Computed values

- Ba2Pt3ZnSi4 (C222), La substituting for Ba, 1 in 6: HSE12 DOS near E_F (about ±0.4 eV) 0.322 states/eV per atom
- HfZrTa4Al2C8 (P1, No. 1): N12 DOS near E_F (about ±0.4 eV) 0.188 states/eV per atom, ΔH_mix relative to HfTa2AlC4 (P1) and ZrTa2AlC4 (P1) 0.263 meV per atom